Crystal, Symmetry, System, Method, Remark, Result
rock-salt GaTe, Fm-3m, "Pt substituting for Ga, 1 in 27", LDA, doubtful, energy of substitution -0.8 eV
Mg-Y-Au compound MgYAu2, P4/mmm, -, WC, -, electronic density of states near the Fermi level (within about 0.4 eV) 0.524 states/eV per atom
Ba4ZnIn2, I4/mmm, "Al substituting for In, 1 in 8", HSE12s, -, electronic density of states near the Fermi level (within about 0.4 eV) 0.849 states/eV per atom
scandium palladium silver oxide Sc3PdAg3O8, C2/m, "neutral Ag vacancy (V_Ag) (site 2 of 2), 30-atom cell, from the pure elements", r2SCAN, -, energy of formation 1.6 eV